| compound | case | method | remark | result |
|---|---|---|---|---|
| amorphous Si3N4 surface with 4.3 NH2 nm⁻² and 4.3 NH nm⁻² | reaction [C2H3O2]* + HfCp(NMe2)3 → NMe2* + [C2H3O2]Hf(C5H5)(NMe2)2 (HfCp(NMe2)3 = (cyclopentadienyl)tris(dimethylamido)hafnium) at a full inhibitor layer of acetic acid (bound by AcOH + NH2* → C2H3O2* + NH3; 4.3 per nm²), less one molecule per cell,, A = 1.16 nm² per cell | optB88-vdW//r²SCAN+rVV10 | not checked against measurements; from a constrained structure, not a true saddle; its edge-sharing tetrahedra may be unusually reactive; one patch of a glass that a learned potential made; the slab has a lower form | ΔETS (vs. separated reactants) 0.51 eV; surface reaction barrier starting from the adsorbed state 1.66 eV |
| a-HfO2 (6.7 OH/nm²) | reaction [C4H9S]* + Hf(MeCp)2Me2 → Me* + [C4H9S]Hf(MeCp)2Me (Hf(MeCp)2Me2 = dimethylbis(methylcyclopentadienyl)hafnium) at a full inhibitor layer of butanethiol (bound by BuSH + OH* → C4H9S* + H2O; 3.3 per nm²), A = 1.19 nm² per cell | optB88-vdW//r²SCAN+rVV10 | not checked against measurements; an unconfirmed saddle; one patch of a glass that a learned potential made | ΔETS (vs. separated reactants) 0.34 eV; surface reaction barrier starting from the adsorbed state 1.43 eV |
| bare Cu(111) surface | reaction RuCp2 → C10H9Ru* + H* (by C-H scission; RuCp2 = bis(cyclopentadienyl)ruthenium) at a full inhibitor layer of acetylacetone (enol) (bound by Hacac → C5H7O2* + ½ H2; 2.7 per nm²), A = 1.48 nm² per cell | rev-vdW-DF2//r²SCAN+rVV10 | not checked against measurements; the inhibitors move aside, over an unknown barrier | ΔETS (vs. separated reactants) 1.22 eV; surface reaction barrier starting from the adsorbed state 1.59 eV; ΔETS = ETS(with inhibitor) − ETS(without inhibitor), best site on each surface 0.75 eV; reaction energy from the separated reactants to the adsorbed products 0.53 eV |
| amorphous Y2Si2O7 | reaction Si-O + H2O → Si-OH + H-O of one molecule with one Si-O bond, mean over 2 typical bonds | r²SCAN on r²SCAN+rVV10 geometries | barely checked against measurements; a learned potential made the glass; probably about 0.2 eV too low, to judge by coupled cluster on molecules; the search is unsure in glasses with a metal; many such bonds gave no path; the molecule may have easier ways to react; at some sites a higher saddle may lie on the way | energy of the activated complex relative to the free gas and the bare glass 1.61 eV |